Simulation summary

Compound & Case & Theory & Remark & Activation barrier (from the adsorbed state) [eV] & Transition-state energy (relative to the separated reactants) [eV] \\
\hline
methylated amorphous SiO2 (a model of SiOCH), with 2.8 Si-CH3 and 1.4 OH per nm² & reaction benzotriazole → C6H4N3* + H* (by N-H scission, opening one of the surface's Si-O bonds), 1.45 nm² cell & rev-vdW-DF2//r2SCAN+rVV10 & r2SCAN+rVV10 missed its lab check on barriers; one patch of a glass that a learned potential made; the slab may have a lower form & 1.95 & 1.05 \\